Calculated properties

Crystal	Space group	Method	Potassium electric field gradient (V_zz) [×10²¹ V/m²]	(V_xx − V_yy)/V_zz at the K site	Magnitude of the K quadrupole coupling constant [MHz]	Highest K NQR frequency [MHz]	Magnesium electric field gradient (V_zz) [×10²¹ V/m²]	(V_xx − V_yy)/V_zz at the Mg site
Mg2KRb3H8	P-3m1	r2SCAN	-1.22	0.00	1.77	0.887	-1.28	0.00